{"formula": "B4Al2N3P3", "sg": "No. 21", "xc": "PBEsol", "formation energy [eV per atom]": -0.30}
{"formula": "Ta2VRh", "sg": "No. 123", "xc": "r2SCAN", "intrinsic resistivity at 300 K [micro-ohm cm]": 32.5}
{"formula": "Cu2HgSnS4", "sg": "I-42m", "case": "-2.4% uniaxial strain along [100], other dimensions held", "xc": "r2SCAN", "remark": "without LO-TO splitting", "highest Γ-point phonon frequency [1/cm]": 355}
{"formula": "BaSr2FeO5", "sg": "No. 71", "xc": "r2SCAN+rVV10", "density of electronic states g(E) within roughly 0.4 eV on either side of the Fermi level [states/eV per atom]": 0.308, "spin polarization P close to the Fermi level [%]": -29.13, "highest spin magnetic moment among all atomic sites [Bohr magnetons]": 2.553}
{"formula": "Cs2HgBr3Cl", "sg": "No. 8", "xc": "r2SCAN+SOC", "formation energy [eV per atom]": -1.55}
{"formula": "delafossite PdCoO2", "sg": "R-3m", "xc": "mTASK", "density of electronic states g(E) within roughly 0.2 eV on either side of the Fermi level [states/eV per atom]": 0.112}
{"formula": "W7Ag", "sg": "No. 12", "xc": "PBEsol", "bulk modulus K [GPa]": 295}
{"formula": "CrIn2SbO8", "sg": "No. 65", "xc": "HSE06", "electron effective mass m* [m₀]": 1.30}
{"formula": "Cu4Zr2Se5S", "sg": "No. 8", "xc": "HSE06", "atomic volume [Å³ per atom]": 20.9}
{"formula": "ZrTaNb2N4", "sg": "P3m1", "xc": "r2SCAN", "basal-plane ρe-ph at 300 K [micro-ohm cm]": 26.72, "phonon-limited resistivity along the c axis at 300 K [micro-ohm cm]": 104.2, "electron-phonon mass enhancement parameter λ": 0.272, "electron mean free path (EMFP) at 300 K [nm]": 9.142}
{"formula": "TeSe2", "sg": "No. 166", "case": "+0.5% uniaxial strain along [1-100]", "xc": "rev-vdW-DF2", "remark": "without LO-TO splitting", "highest Γ-point phonon frequency [1/cm]": 209}
{"formula": "AuGaSe2", "sg": "No. 166", "case": "on the lattice of AuAlSe2", "xc": "M06-SX", "calculated lowest direct bandgap [eV]": 1.593}
{"formula": "RhCu", "sg": "P4mm", "case": "on the lattice of PtCu", "xc": "PBEsol", "ρ × λ parallel to the c axis [10⁻¹⁶ Ω m²]": 12.19}
{"formula": "WMo", "sg": "No. 227", "xc": "r2SCAN", "electron-phonon mass enhancement parameter λ": 0.311, "electron mean free path (EMFP) at 300 K [nm]": 14.86}
{"formula": "ZrGe3Si2N8", "sg": "No. 166", "xc": "PBEsol", "remark": "doubtful", "average electronic part of the relative permittivity": 7.466, "orientation-averaged phonon thermal conductivity at 300 K [W/(m·K)]": 6.236, "basal-plane (⊥ c) lattice thermal conductivity at T = 300 K [W/(m·K)]": 5.440, "lattice thermal conductivity κL along c at 300 K [W/(m·K)]": 7.829, "orientation-averaged phonon thermal conductivity at 300 K for isotopically pure material [W/(m·K)]": 6.329, "directionally averaged long-wavelength refractive index": 2.732}
{"formula": "NiSn4", "sg": "No. 139", "case": "-1.2% biaxial strain in the (001) plane", "xc": "optB88-vdW", "remark": "doubtful", "strain energy Es [meV per atom]": 3.060}
{"formula": "NbGa", "sg": "No. 11", "xc": "HISS", "density of electronic states g(E) within roughly 0.4 eV on either side of the Fermi level [states/eV per atom]": 0.198}
{"formula": "ZrTaZn4", "sg": "F-43m", "xc": "r2SCAN", "density of electronic states g(E) within roughly 0.2 eV on either side of the Fermi level [states/eV per atom]": 0.909}
{"formula": "LaIrSn3", "sg": "No. 107", "xc": "revTPSS", "atomic volume [Å³ per atom]": 24.7}
{"formula": "LiSeO3F", "sg": "No. 12", "xc": "rVV10", "Hill shear modulus [GPa]": 6.79, "aggregate Young's modulus Y (VRH) [GPa]": 18.08, "isotropic Poisson ratio (VRH)": 0.331}
{"formula": "La6AsP3Se2", "sg": "C2", "xc": "r2SCAN", "formation energy [eV per atom]": -2.04}
{"formula": "Ca4As2ClBr", "sg": "No. 10", "xc": "HSE06", "calculated lowest direct bandgap [eV]": 2.194, "hole eff. mass (directional harmonic avg.) [m₀]": 0.604}
{"formula": "aluminium(II) oxide (AlO)", "sg": "No. 71", "xc": "r2SCAN+D3(BJ)-ATM", "highest Γ-point phonon frequency of the simulation cell [1/cm]": 734.1}
{"formula": "Sc2PbSnO6", "sg": "No. 146", "case": "+3% biaxial strain in the (0001) plane, other dimensions held", "xc": "DD-r2SCANH", "calculated energy band gap [eV]": 4.12}
{"formula": "Sc2Pd3Pt", "sg": "No. 166", "xc": "PBEsol", "softest optical mode frequency at q = 0 (negative if unstable) [1/cm]": -65.70}
{"formula": "AlGaSnI6", "sg": "No. 146", "xc": "r2SCAN+D3(BJ)", "unit-cell edge length a [Å]": 7.389, "cell parameter along the c axis [Å]": 23.41, "crystal density [g/cm³]": 4.398, "average nearest-neighbour interatomic distance [Å]": 2.628, "minimum first-shell coordination distance d_min of I [Å]": 2.559, "d_max from I to its first coordination shell [Å]": 2.664}
{"formula": "Cs2Li2ZrSe4", "sg": "No. 21", "xc": "r2SCAN", "average electronic part of the relative permittivity": 3.820, "directionally averaged long-wavelength refractive index": 1.954}
{"formula": "Nb5TaIr2", "sg": "P-4m2", "xc": "SevenNet-l3i5 (machine-learned potential)", "remark": "without LO-TO splitting", "highest Γ-point phonon frequency [1/cm]": 272}
{"formula": "Mg4ZnCd3Hg4", "sg": "No. 215", "xc": "r2SCAN", "remark": "without LO-TO splitting", "highest Γ-point phonon frequency [1/cm]": 212}
{"formula": "Hf3ZrGe4", "sg": "No. 8", "xc": "LAK", "density of electronic states g(E) within roughly 0.4 eV on either side of the Fermi level [states/eV per atom]": 0.332}
{"formula": "WRu3Al2", "sg": "No. 123", "case": "+2% biaxial strain in the (100) plane, other dimensions held", "xc": "vdW-DF3-opt1", "calculated energy band gap [eV]": 0.00}
{"formula": "ScNb2B4", "sg": "No. 71", "xc": "BEEF-vdW", "formation energy [eV per atom]": -0.82}